## yttrium manganese iron boride (YMnFeB2) (I-4m2, No. 119)
r²SCAN results
log moment slope with log volume: 0.78
hydrostatic bulk modulus: 122 GPa